Computed values

As measured, MgSO4 (phase not stated) has a formation enthalpy of -1278 kJ/mol (298 K).
Task: estimate the DFT (PBEsol) result for MgSO₄ (magnesium sulfate) (space group Pmn2₁, #31).
Answer: formation energy -2.05 eV per atom

Q: What does HSE06 hybrid DFT give for TiTa₂V₃C₃ (space group P3m1, #156)?
A: The formation energy is -0.66 eV per atom.

Task: estimate the rVV10 result for ReSeS (rhenium sulfide selenide) (space group P2/m, #10).
Answer: formation energy -0.39 eV per atom

Task: estimate the DFT (PBEsol) result for GaAl₃PSb₃ (space group Cm, #8).
Answer: formation energy -0.18 eV per atom

Task: estimate the rVV10 result for ScFClI (space group R3m, #160).
Answer: formation energy -2.54 eV per atom

Task: estimate the MACE-MPA-0 (machine-learned potential) result for Ta₂VMo (space group Fm-3m, #225).
Answer: formation energy -0.08 eV per atom

Q: What does optB86b-vdW give for Mn₃Pd (space group Pm-3m, #221)?
A: The formation energy is 0.15 eV per atom.

Task: estimate the DFT (PBEsol) result for GaAl₃NAs₃ (space group R3m, #160).
Answer: formation energy -0.28 eV per atom

Task: estimate the r2SCAN meta-GGA result for HfTi₂Se₆ (space group P-31m, #162) (remark: doubtful: it includes the strain energy of another functional's geometry).
Answer: formation energy -1.37 eV per atom

Task: estimate the PET-OMat-S (machine-learned potential) result for AgNi₂Cu₃ (space group P6/mmm, #191).
Answer: formation energy 0.19 eV per atom

Task: estimate the PET-OMAD-S (machine-learned potential) result for ordered Mg₀.₅Hg₁.₅La (space group P4/mmm, #123).
Answer: formation energy -0.57 eV per atom

Task: estimate the vdW-DF-cx result for Y3SbSe2 (space group Immm) (remark: doubtful: it includes the strain energy of another functional's geometry).
Answer: formation energy -1.65 eV per atom